Simulation summary

TaNb2SbO10 (Pm)
functional: MACE-MPA-0 (machine-learned potential)
remark: without LO-TO splitting
highest zone-center phonon frequency: 894 cm-1